First-principles data

We ran BLYP on Hf5ZrZn2P2 (Cm) (remark: doubtful: it includes the strain energy of another functional's geometry) and found that its E_mix (ref. Zr3ZnP and Hf3ZnP, both Cmcm) is 1.113 meV/atom.